DFT results

compound; symmetry; system; method; E_form [eV atom⁻¹]
MgMoO4; C2/c; two-dimensional structure, 1-layer-thick film; r2SCAN+D3(BJ); -2.41